Calculated properties

surface reaction cyclo[CCCH₂CHCHCCHCH](ads) → cyclo[CCCHCHCCHCHCH](ads) + H(ads) on Rh(111); rev-vdW-DF2; transition-state C–H bond length for the bond being broken: 1.48 Å; magnitude of the imaginary frequency at the transition state in the rigid-slab approximation: 856 1/cm; net Bader charge of the adsorbate at the transition state: -0.47 e; zero-point vibrational energy correction to the forward reaction barrier: -0.13 eV
InGaZnO₄ in the amorphous state, O atom (bonded to 1 In and 2 Ga at 1.84 to 2.14 Å), defect-free quenched configuration #7; DFT-r2SCAN (remark: such values missed their lab check; a learned potential made the glass); ¹⁷O quadrupolar coupling constant C_Q: 3.84 MHz; asymmetry parameter of the nuclear quadrupole interaction: 0.71
reaction SiN(CH₃)₂* + H* → HN(CH₃)₂* + Si* on Si-terminated TaSi₂(101̄2); rev-vdW-DF2 (remark: the saddle is only one stage's, and another may be higher; DFT didn't follow the whole path); transition-state N–Si bond length for the bond being broken: 3.06 Å; N···H distance in the TS geometry (bond making): 1.03 Å; magnitude of the imaginary frequency at the transition state in the rigid-slab approximation: 70 1/cm; net Bader charge of the adsorbate at the transition state: -0.01 e; zero-point vibrational energy correction to the forward reaction barrier: 0.10 eV
ferroelectric lithium metaniobate [R3c, no. 161], interstitial Cl atom; r2SCAN with HSE06 band edges (remark: a lower state may be missing; the guest may have taken a host atom's site; a further charge may be stable); highest stable defect charge state: 3 e
CCCHCHCC on Mo(111); optB88-vdW//rev-vdW-DF2 (remark: the same calculation in rev-vdW-DF2 missed its lab check); ΔE_form (ref. CH₄(g) and H₂(g)): 5.03 eV
α-quartz SiO2 [P3221], Ge on Si's site next to interstitial H, charge +1, C1 symmetry, local vibrational mode: the highest of 2, mainly a stretch of O-H; HSE06 at r2SCAN's lattice (remark: rough, as the stretch pulls hard on its neighbours); ω_harm (72-site cell, 1 k-point): 3455 1/cm
Ru(acac)3* decomposition to Ru(CH₃C(O)CHC(CH₂)O)(acac)2* and H* over Ru(101̄1), acac: acetylacetonate; rev-vdW-DF2 (remark: this method missed its lab check; the barrier may be far too high, as the path may not begin at the reactant's lowest pose); apparent activation barrier, referenced to the gas-phase reactant: -5.06 eV
hydroxylated monoclinic HfO2(-111), with 2.3 terminal OH and 2.3 bridging OH per nm², O atom (in C9H24HfN3O3; bonded to 2 O, and to Hf of the surface) of the adsorbed product of the step O-Hf(NEtMe)3* + O3 → O-Hf(NEtMe)2(NMeCHMe-OOOH)* (earlier: Hf(NEtMe)4 binds at O-H and loses NEtMe as HNEtMe), coverage 0.76 per nm²; r2SCAN ΔSCF on r2SCAN+rVV10 geometries (remark: not checked against measurements; the product may have lower forms; less sure, as electrons probably drifted into a level that the hole pulls down); core-level O 1s binding-energy shift (relative to O bonded to 2 O in gaseous O3): -6.89 eV; final-state (screening) part of the O 1s shift (relative to O bonded to 2 O in gaseous O3): -3.34 eV
gaseous S2Cl2, name: disulfur dichloride; ωB97M-V//ωB97X-D3(BJ) (remark: not checked against measurements; spin-contaminated); anion VDE: 3.44 eV
Ni(PF₃)₄* dissociation into Ni(PF₃)₃* and PF₃* on the Al/Ni-terminated NiAl(110) surface; optB88-vdW//rev-vdW-DF2 (remark: the same calculation in rev-vdW-DF2 missed its lab check); reaction barrier measured from the adsorbed reactant: 1.20 eV; apparent activation barrier, referenced to the gas-phase reactant: 0.57 eV
isolated neutral Ni–Sb atom pair, lowest-energy electronic state found; scalar-relativistic r2SCAN; highest occupied orbital eigenvalue εH at 1.3 Å: -5.30 eV; highest occupied orbital eigenvalue εH at 1.4 Å: -5.00 eV; highest occupied orbital eigenvalue εH at 1.5 Å: -4.79 eV; highest occupied orbital eigenvalue εH at 1.6 Å: -4.68 eV; highest occupied orbital eigenvalue εH at 1.8 Å: -4.60 eV; highest occupied orbital eigenvalue εH at 2 Å: -4.60 eV
Si₂N₂O in the amorphous state, reaction Si-O + NH3 → Si-NH2 + H-O of one molecule with one Si-O bond, at the TS for a typical Si–O bond with length 1.61 Å and Si–O–Si angle 163°, attacked Si having 1 O and 3 N neighbors, leaving O having 2 Si; r2SCAN+rVV10 (remark: a learned potential made the glass; the highest of 2 saddles; a higher saddle may lie on the way); partial charge of the attacked silicon from Bader analysis: 3.07 e; AIM charge on the departing oxygen atom: -1.52 e; Bader effective charge of the N atom originating from the molecule: -1.52 e; Bader charge on the transferred H atom: 0.62 e
RuTi [Pm3̄m, no. 221], W on the Ru site, chemical-potential range limited by precipitation of the pure elements or by vacancies forming spontaneously, without other compounds as competing phases; optB86b-vdW on r2SCAN geometries (remark: not checked against measurements); dissolution energy of W from bulk W (Ru-rich): 1.24 eV; dissolution energy of W from bulk W (Ti-rich): -0.28 eV
c-diindium trioxide, interstitial Al atom, +3 charge state, excluding phonon scattering by free carriers; HSE06 (partly with r2SCAN force constants) + T-matrix and Boltzmann transport (remark: the same calculation in r2SCAN missed its lab check on dopants that give free carriers; the defect's scattering is probably a little low); defect density threshold for 10% suppression of κph at T = 300 K: 1.5e+19 cm^-3; defect density threshold for 50% suppression of κph at T = 300 K: 2.8e+20 cm^-3
(Mg, Si)-codoped w-GaN with Mg on 12.5% and Si on 12.5% of cation sites, unstressed single-domain crystal, disorder represented by a single Ga₃₆Mg₆Si₆N₄₈ quasirandom cell; DFT-HSE06 (remark: not checked against measurements); piezoelectric coefficient e33: 0.85 C m⁻²; piezoelectric coefficient e31: -0.42 C m⁻²; piezoelectric coefficient e15: -0.30 C m⁻²; clamped-film piezoelectric coefficient e31,f: -0.64 C m⁻²
dissociation of adsorbed COH into adsorbed CO and an adsorbed H atom on Al-terminated γ-TiAl(110); harmonic transition-state theory on optB88-vdW//rev-vdW-DF2 (remark: the same calculation in rev-vdW-DF2 missed its lab check on barriers); log10 of the rate constant of the forward reaction in s⁻¹ at 200 °C: 7.1; log10 of the rate constant of the forward reaction in s⁻¹ at 300 °C: 8.1; log10 of the rate constant of the forward reaction in s⁻¹ at 400 °C: 8.9; log10(k_rev/s⁻¹) at 300 °C, per site at unit coverages: -1.1
hexagonal molybdenum(IV) telluride, P on the Mo site; DFT-HSE06 (remark: this method missed its lab check on levels); zero-phonon line (ZPL) for hole capture at q = -1: 0.64 eV; reorganization energy for hole capture by the q = -1 defect: 0.10 eV; avg. phonon energy (h⁺ capture at q = -1): 17 meV; HR factor S, lower limit (h⁺ capture, charge state -1): 5.8; classical NMP hole-capture barrier (initial charge state -1): 0.76 eV; free-to-bound emission peak (radiative hole capture, initial q = -1): 0.54 eV
SnO₂(s) [P42/mnm], etch reaction SnO2(s) + 4 CH3OH(g) → Sn(OCH3)4(g) + 2 H2O(g); rev-vdW-DF2//r2SCAN+rVV10 (remark: only r2SCAN+rVV10 has a lab check's verdict); overall reaction energy, normalised to the number of atoms removed: 1.70 eV
an O vacancy in amorphous In-Ga-Zn oxide (In:Ga:Zn = 1:3:2), mean over O sites bonded to 1 In + 2 Ga; DFT-r2SCAN (remark: a learned potential made the glass; not checked against measurements); ΔE_site relative to the average oxygen site (charge +2): 0.12 eV
rhodium monosilicide [Pnma, no. 62], one N atom captured by the Si monovacancy, relative to the vacancy-free host, N adjacent to 2 Si and 3 Rh, NH₃ as N source and H₂ as by-product, pure Si as reservoir for the removed Si; r2SCAN+rVV10 on rescaled r2SCAN geometries (remark: not checked against measurements); solution energy E_sol excluding zero-point energy: 5.00 eV; solution energy including r2SCAN zero-point energy: 4.55 eV
H-covered Si(001)-2×1, gain peak (mostly the antisymmetric stretch of H bonded to Ge and Si) in the infrared difference spectrum (after less before, reacting groups only, field normal to the surface, 20 cm-1 line width) of the step H* + H* → H2(g) (with both atoms from the first of two neighbouring top atoms that aren't dimerised (SiH-H and GeH-H); each site atom also has an outer H), 2.4 nm² cell; r2SCAN+rVV10 (remark: not checked against measurements; this method's intensities are noisy on Si and Ge, and weak ones by twofold or more; the product may have lower forms); IR intensity gain per cell, expressed as a single line of equal peak height: 7.4 km/mol
wurtzite AlN with Sc on 8.33% of the cation sites, (0001) film at +1% biaxial strain, one quasi-random Al44Sc4N48 cell, uniform polarization reversal through the layered hexagonal structure; DFT-PBEsol (remark: the same calculation in r2SCAN+rVV10 missed its lab check; real films switch at far lower fields); intrinsic switching field from the maximum slope of the energy path, forward: 26.9 MV/cm; intrinsic coercive field from the maximum slope of the switching path, backward: 26.8 MV/cm
gas-phase ion-pair formation e⁻ + ReO(OMe) → Re(OMe)⁺ + O⁻ + e⁻; ωB97M-V//ωB97X-D3(BJ) (remark: not checked against measurements); thermochemical reaction threshold ΔE(0 K): 12.87 eV
gas-phase reaction TaCl4(NEt2) → TaCl3(NEt2) + Cl; a collision-limit estimate on CCSD(T)//PBE0-D3(BJ) (remark: not checked against measurements); log₁₀ of the upper-bound high-pressure-limit rate coefficient in s⁻¹ at 200 °C: -22.5; log₁₀ of the upper-bound high-pressure-limit rate coefficient in s⁻¹ at 300 °C: -15.5; log₁₀ of the upper-bound high-pressure-limit rate coefficient in s⁻¹ at 400 °C: -10.7
the gas-phase dissociative ionization e⁻ + BH2F → BH2 + F⁺ + 2 e⁻; ωB97M-V//ωB97X-D3(BJ) (remark: not checked against measurements); thermochemical reaction threshold ΔE(0 K): 24.74 eV
Li5Ni3N3 [P-62m], r2SCAN structure; LAK + Boltzmann transport with a constant mean free path (remark: the same calculation in r2SCAN missed its lab check; so anisotropic that a polycrystal's value can lie far from the mean; numerically unsure, as it hardly conducts in one direction); 1/(e·abs(mean RH)) at 295 K: 1.18 ×10²² cm⁻³
gas-phase reaction Sn(NH2)2(NMe2)2 → Sn(NH2)(NMe2)2 + NH2; a collision-limit estimate on r2SCAN-D4//PBE0-D3(BJ) (remark: not checked against measurements); log₁₀ of the upper-bound high-pressure-limit rate coefficient in s⁻¹ at 200 °C: -9.1; log₁₀ of the upper-bound high-pressure-limit rate coefficient in s⁻¹ at 300 °C: -4.3; log₁₀ of the upper-bound high-pressure-limit rate coefficient in s⁻¹ at 400 °C: -0.9
hydroxylated α-Al₂O₃(0001) (15.3 bridging OH/nm²), band of the symmetric C-H stretch of CH3 bonded to O (one mode per cell) at the reacting site after the step O-H* + Hf(MeCp)2Me(OMe) → O-Hf(MeCp)2(OMe)* + CH4, 1.4 nm² surface cell; DFT-PBEsol (remark: not checked against measurements; the product may have lower forms; rough, from few k-points); infrared intensity per cell, sum of the two in-plane polarizations: 170 km/mol
V_O in amorphous In-Ga-Zn-O (In:Ga:Zn = 2:1:3 at. ratio), realization no. 7 of the 162-atom cell, electron chemical potential at the CBM, atomic reference ½O₂; DFT-HSE06 (remark: a learned potential made the glass; not checked against measurements); min. E_f over sites (charge state +2): 2.18 eV; min. E_f over sites (charge state 0): 2.60 eV
F⁻ attack on BF₂–OSi(OH)₃ with B–O bond rupture in water (molecular model of borosilicate glass), 1 M etchant, 3 more waters treated explicitly, associative channel; LC-ωPBE-D3(BJ)/SMD//B3LYP-D4 (remark: this method missed its lab check; the change with temperature is unreliable; a lower path may exist); decadic logarithm of the Eyring–Polanyi rate per bond in s⁻¹ at 80 °C with etchant at 1 mol dm⁻³: -6.9
otherwise H-covered Ge(110), band of the Ge-H stretch of GeH bonded to three Ge (one mode per cell) at the reacting site before the step SiH4(g) → SiH3* + H* (at two bonded surface atoms (bare Ge and bare Ge)), 1.4 nm² cell; r2SCAN+rVV10; harmonic wavenumber: 2020 1/cm; Morse-estimated fundamental ν01: 1939 1/cm; harmonic frequency ω of the deuterated analog (D for H): 1438 1/cm
tantalum(IV) carbide [Fm3̄m, no. 225], Mo diffusion by exchange with a vacancy, substituting for Ta, as a complex with a vacant Ta site; optB86b-vdW on r2SCAN geometries (remark: the same calculation in r2SCAN missed its lab check; a lower path may be missing); activation energy of diffusion at a fixed vacancy concentration: 4.99 eV